Computed values

| Crystal | Functional | Remark | 300 K min. thermal conductivity (Cahill-Pohl) [W/m-K] | Cahill–Pohl κ_min(T → ∞) [W/m-K] | Longitudinal wave velocity [km s⁻¹] | Transverse elastic wave velocity [km s⁻¹] |
|---|---|---|---|---|---|---|
| amorphous Ge₄₇Se₅₃ (at.%) | r2SCAN+rVV10 | a learned potential made the glass; its conductivities tend to be high | 0.35 | 0.36 | 2.74 | 1.51 |